r²SCAN predicts that Cu on the Pt site in PtRh7 (Fm-3m, cubic) (1 out of 4) has a unit cell dimension a of 7.618 Å, a mean distance between the dopant and its 12 nearest neighbours of 2.680 Å and a relative change in volume per atom of -0.701 %.